Calculations on SrMgZn in P4/nmm, tetragonal with DFT (PBEsol) yield an average volume per atom of 27 Å³/atom.
With PET-OMat-S (machine-learned potential), we obtain for GaAl2As2Sb in I-4m2, tetragonal an average volume per atom of 26 Å³/atom.